Computed values

[DFT (r2SCAN)] WRh2Ni (I4/mmm, #139): lowest optical phonon frequency at Γ (imaginary shown as negative) = 146.0 cm-1
[hybrid DFT (HSE06)] ScGe2NbO8 (I-4m2, #119): theoretical Eg (direct) = 5.066 eV
[B3PW91] ordered Mg0.5Cd0.5O (R-3m, #166): theoretical Eg (direct) = 3.680 eV
[MACE-MPA-0 (machine-learned potential)] BaCu4P2 (Cmmm, #65): lowest optical phonon frequency at Γ (imaginary shown as negative) = 61.78 cm-1
[DFT (r2SCAN)] YMnAl2 (Cmcm, #63): density of states within about 0.2 eV of the Fermi energy = 0.523 states/eV per atom, near-EF spin polarization = -33.21 %, maximum atom-resolved spin moment = 3.727 μB
[CHGNet 0.3.0 (machine-learned potential)] CdNb2O6 (C2/m, #12) (remark: without LO-TO splitting): highest optical phonon frequency at Γ = 828 cm-1
[hybrid DFT (HSE06)] YCrF6 (R-3, #148): theoretical band gap Eg = 5.77 eV
[HISS] YAlF6 (Fm-3m, #225), (001)-plane biaxial strain: -1.5%: theoretical Eg (direct) = 10.76 eV, strain energy Es = 6.369 meV/atom, average in-plane normal stress (+ tensile, − compressive) = -4.505 GPa
[OFR2] Ag2Zn2TeO6 (C2/m), at 16 GPa (remark: doubtful: the gap is so narrow that the bands may be crossed or inverted): theoretical Eg (direct) = 0.436 eV
[N12] InPS3Se (P1, #1): electron effective mass = 0.40 m_0
[hybrid DFT (HSE06)] TiWSi2C4 (P3m1): lowest optical phonon frequency at Γ (imaginary shown as negative) = 76.43 cm-1
[RS-DDH] BaCa2Pb3S6 (C2/m): theoretical band gap Eg = 2.46 eV
[AM05] W2Mo (Cmmm, #65): mean atomic volume = 15.4 Å³/atom
[DFT (PBEsol)] Nb3VPt6Zn2 (I4mm): bulk modulus B = 234 GPa
[r2SCAN+D3(BJ)] Rb2Cu2TeSe (Amm2): directional harmonic mean hole mass ⟨1/mh*⟩⁻¹ = 0.542 m_0
[DFT (r2SCAN)] Mg3Hf2Zr4In3 (P-1, #2): theoretical band gap Eg = 0.00 eV
[DFT (r2SCAN)] ScPtRh2 (P4/mmm, #123), pressurized to 10 GPa: mean atomic volume = 14.5 Å³/atom
[hybrid DFT (HSE06)] TiPtPd2 (P4/mmm, #123): theoretical band gap Eg = 0.00 eV
[r2SCAN+SOC] Hf2Mo2C3 (I4/mmm, #139): formation energy = -0.57 eV/atom
[r2SCAN+D4] BaSb2O4 (R-3m): electron effective mass = 1.47 m_0
[MACE-MPA-0 (machine-learned potential)] WRu3 (Pmm2): formation energy = -0.02 eV/atom
[DFT (PBEsol)] Rb2ScAgCl6 (Fm-3m, #225): mean atomic volume = 26.8 Å³/atom
[r2SCAN+D3(BJ)] ZrSn3S8 (R-3m, #166): mass density = 4.183 g/cm3, average distance from each atom to its closest neighbor = 2.570 Å, lattice parameter along the a axis = 7.340 Å, unit-cell edge length c = 17.96 Å, mean S-site bond distance (CN = 3) = 2.573 Å
[SG4] Zr4GeC2As (P-6m2, #187): formation energy = -1.00 eV/atom